{"compound": "bare Cu(111) slab", "system": "bis(ethylcyclopentadienyl)ruthenium adsorbed on a full inhibitor layer of butylphosphonic acid (bound by BuPO3H2 → PC4H10O3* + ½ H2; 5.4 per nm²), less one molecule per cell,, 1.48 nm² cell", "method": "r2SCAN+rVV10", "remark": "the reference layer relaxed to a lower form", "minimum molecule–inhibitor H–H distance [Å]": 2.16, "z(Ru, precursor) − z(top heavy atom, undisturbed layer) [Å]": 2.7, "net QTAIM (Bader) charge of the adsorbed species [e]": 0.01}
{"compound": "bare Ru(0001) slab", "system": "(1,3-cyclohexadiene)(p-cymene)ruthenium adsorbed on a full inhibitor layer of acetic acid (bound by AcOH → C2H3O2* + ½ H2; 7.6 per nm²), 1.57 nm² cell", "method": "r2SCAN+rVV10", "minimum molecule–inhibitor H–H distance [Å]": 2.14, "z(Ru, precursor) − z(top heavy atom, undisturbed layer) [Å]": 4.9, "net QTAIM (Bader) charge of the adsorbed species [e]": 0.01}
{"compound": "bare W(110) slab", "system": "(cyclopentadienyl)tris(dimethylamido)hafnium adsorbed on a full inhibitor layer of butylphosphonic acid (bound by BuPO3H2 → PC4H10O3* + ½ H2; 5.4 per nm²), 1.48 nm² cell", "method": "r2SCAN+rVV10", "minimum molecule–inhibitor H–H distance [Å]": 2.18, "z(Hf, precursor) − z(top heavy atom, undisturbed layer) [Å]": 3.0, "net QTAIM (Bader) charge of the adsorbed species [e]": 0.01}